Calculated properties

The ligand transfer F* + SiF3Cl → Cl* + SiF4, which hands Cl to a top Li atom (originally bonded to 5 F) on LiF(100) (1.18 nm² cell) was studied in rev-vdW-DF2//r2SCAN+rVV10 (remark: not checked against measurements), where its energy of adsorption before the reaction step (negative if bound) equals -0.18 eV, its reaction energy from the separated reactants to the separated products equals -0.15 eV, its reaction energy from the separated reactants to the adsorbed products, before desorption equals -0.31 eV and its desorption energy (E_des) of the gas-phase product equals 0.16 eV.
Within rev-vdW-DF2, the surface reaction Ir(CH2CHCH2)3(ads) → Ir(CH2CHCH2)2(ads) + CH2CHCH2(ads) on NH-covered Ir(111) (3.7 NH per nm²) (1.61 nm² cell) (remark: this method missed its lab check on clean surfaces' barriers; the layer rearranges into a lower form than its reference; counts from the reactant's rearranged layer; the top may be too high, as its layer is in a higher form than the reactant's; the search may have missed a lower arrangement of the layer; DFT didn't follow the whole path; the saddle is mainly another motion than the bond's breaking) is found to have an energy barrier for the surface reaction from the adsorbed initial state of 0.85 eV.